Calculations on an O atom (bonded to 3 Hf at 2.10 to 2.12 Å; 1.7 Å into the amorphous HfO2 from the interface) in a stack of amorphous HfO2/amorphous InGa3Zn2O8 heterostructure with r2SCAN ΔSCF on HSE06 geometries (remark: atoms' shifts narrowly missed their lab check; one small model of the interface; includes this model's interface dipole) yield a ΔEB(O 1s) referenced to the average line position inside the a-InGa3Zn2O8 layer of -0.45 eV. With transition-state theory on rev-vdW-DF2//r2SCAN+rVV10, we obtain for the reaction HfCp(NMe2)3 → C11H22HfN3* + H* (by C-H scission; HfCp(NMe2)3 = (cyclopentadienyl)tris(dimethylamido)hafnium) at a full inhibitor layer of hexafluoroacetylacetone (enol) (bound by Hhfac → C5HO2F6* + ½ H2; 2.7 per nm²) on bare Cu(111) (1.48 nm² cell, gas at 10 Pa) (remark: not checked against measurements; an unconfirmed saddle; the inhibitors move aside, over an unknown barrier; with estimated vibrations) an Arrhenius activation energy of the surface reaction starting from the adsorbed state at 250 °C of 1.33 eV, a log10 of the first-order rate constant for reaction of the adsorbed species, in s⁻¹, at 250 °C of -0.1 and a log10 of the reaction probability at 250 °C of -15.2. Calculations on a Ga atom (bonded to 4 O; 3.41 Å from the defect) at an O vacancy (charge 0; the missing O was bonded to 2 Ga and 1 Zn; nearest metals Ga at 1.5 Å, Ga at 1.8 Å, Zn at 2.7 Å, Ga at 3.4 Å and Zn at 3.5 Å) in amorphous In-Ga-Zn oxide (In:Ga:Zn = 1:3:2) with r2SCAN meta-GGA (remark: not checked against measurements; a learned potential made the glass; with the core hole its sign may differ) yield an initial-state contribution to the Ga 1s binding energy shift from the average over Ga atoms in the defect-free film of -0.02 eV and an initial-state contribution to the Ga 1s binding energy shift, referenced to the same atom with no defect present of 0.07 eV. Calculations on a substitutional Cu impurity at a lattice site 4.6 Å beneath the (10-10) surface of Ru with rev-vdW-DF2 yield a Cu z-coordinate relative to the top atoms of the clean slab (positive towards vacuum) of -4.61 Å, a Δr(Cu) relative to the lattice site of 0.02 Å, a distance from the copper atom to its nearest ruthenium neighbor of 2.65 Å, an AIM atomic charge q_Cu of 0.06 e and a greatest distance moved by a host atom of 0.04 Å.